Calculated properties

* Ba5Au2O8 in I4/mmm: r2SCAN formation energy -2.1 eV/atom